At the GGA-PBEsol level, orthorhombic HfZrSiN4 (No. 24) shows a m_e* of 0.53 mₑ.
According to GGA-PBEsol, monoclinic InGa5P3Sb2As (No. 6) (remark: doubtful: the gap is so narrow that the bands may be inverted) has a m_e* of 0.04 mₑ.